## BiGaSr (space group Pnma)
GGA-PBEsol results
Debye characteristic temperature from elastic data: 160.4 K

## Ca₅As₄P₄(0 1 0) slab (space group C2/m), 6.0 Å film
HSE results
surface energy: 0.62 J/m2

## GaPt₂Mg₄Ge(112̄0) slab (space group P6̄m2), 8.7 Å film
GGA-PBEsol results
electron work function: 4.20 eV

## ZrYB₄(112̄0) slab (space group P6/mmm), 8.0 Å film
HSEsol results
electron work function: 3.38 eV

## ZnPtSr (space group Pnma)
r²SCAN results
cell parameter a: 7.428 angstrom
unit-cell parameter b: 4.478 angstrom
length of lattice vector c: 7.845 angstrom
density: 8.860 g/cm³
average nearest-neighbor distance ⟨dNN⟩: 2.811 angstrom
separation of the closest pair of atoms: 2.655 angstrom

## MnNi3Ga2 (space group P-3m1)
r²SCAN results
mean density of states in a window of roughly ±0.2 eV centred on EF: 0.588 states/eV per atom
spin polarisation near the Fermi level: -29.29 %
maximum site-projected spin moment: 3.804 μ_B

## NiI₃ (space group R3̄), freestanding sheet, 1 layer
DFT-LDA results
electron work function: 5.64 eV

## AlTa₄Si (space group P4/mcc), Nb on the Ta site, 1 in 16
r²SCAN results
cell parameter a: 6.250 angstrom
length of lattice vector c: 5.094 angstrom
doped-site bond distance d_avg, averaged over the 5 nearest neighbours: 2.698 angstrom
ΔV/V (per-atom volumes): 0.133 %

## Hg2NBr (space group P63/mmc), S substituting for Br (11-fold site), 1 in 8
GGA-PBEsol results
calculated largest gap near EF: 0.714 eV
calculated highest occupied to lowest unoccupied eigenvalue gap: 0.000 eV

## La2W2O9 (space group P-1), Sc substituting for La (site 1 of 2), 1 in 4
HSE results
cell parameter a: 7.021 angstrom
unit-cell parameter b: 7.444 angstrom
length of lattice vector c: 7.277 angstrom
doped-site bond distance d_avg, averaged over the 9 nearest neighbours: 2.508 angstrom
ΔV/V (per-atom volumes): -1.186 %

## Mo₂V₅, (100)-oriented film, about 9 Å thick ({332} on the underlying cubic axes), with Ta for the outermost V
MS-PBEl results
mean density of states in a window of roughly ±0.2 eV centred on EF: 0.899 states/eV per atom

## TiMg(1 0 1) slab (space group P4/nmm), 13.7 Å film
r²SCAN results
mean density of states in a window of roughly ±0.2 eV centred on EF: 0.687 states/eV per atom

## GaCu₂Ca₂(0 1 0) slab (space group C2/c), 8.3 Å film
HSEsol results
remark: doubtful: it includes the strain energy of another functional's geometry
surface energy: 0.93 J/m2

## ZrMgN₂(1 0 1) slab (space group I4₁/amd), 16.0 Å film
r²SCAN results
electron affinity: 2.92 eV

## In₂YRbI₆ (space group R3)
GGA-PBEsol results
mean atomic volume: 45.3 A^3/atom

## Ir4CoAl5 (space group P4/mmm), (110) surface, 6.3 Å film
BEEF-vdW results
remark: doubtful: it includes the strain energy of another functional's geometry
surface energy: 2.10 J/m2